formula	symmetry	system	functional	result
AuSnInSe₃	No. 63	(010) face, slab thickness = 13.9 Å	PET-OMat-S (machine-learned potential)	surface energy 0.1 J/m2
Ru₂Al₃	No. 139	(101) face, slab thickness = 6.0 Å	BLYP	density of states within about 0.2 eV of the Fermi energy 0.601 states/eV per atom